Computed values

* thallium plutonium chloride Tl2PuCl6 (C2/m): r2SCAN+rVV10 μ_Pu 3.85 Bohr magnetons
* Pr2Te4O11 (C2/c): DFT (r2SCAN) out-of-plane hole effective mass (⊥ ab) 1.1 mₑ, b-axis hole effective mass 2.8 mₑ, effective hole mass parallel to a 4.9 mₑ
* NaMgScBr6 (P-31c): r2SCAN+rVV10 ΔE_hull 9 meV atom⁻¹, cohesive energy 3.61 eV per atom, theoretical density 3.74 g/cm^3
* calcium arsenide CaAs2 (Pnma): DFT (r2SCAN) compression modulus 49 GPa
* Zr-Fe compound Zr5Fe2 (C2/c): DFT (r2SCAN) net spin moment 0.00 Bohr magnetons per atom
* Mg-Rh-In compound Mg2RhIn3 (P6_3/mmc): DFT (r2SCAN) colour parameter L* 83, CIELAB a* (+ red, − green) -3, colour coordinate b* -1, chroma in the CIE L*a*b* colour space 3
* Hf-Zr-Ir-In compound HfZr2Ir2In3 (Amm2): DFT (r2SCAN) colour parameter L* 80, CIELAB a* (+ red, − green) -2, colour coordinate b* 5, chroma in the CIE L*a*b* colour space 5
* Nb-Ga-Al compound NbGa2Al (I-4m2): DFT (r2SCAN) colour parameter L* 77, CIELAB a* (+ red, − green) 3, colour coordinate b* -3, chroma in the CIE L*a*b* colour space 4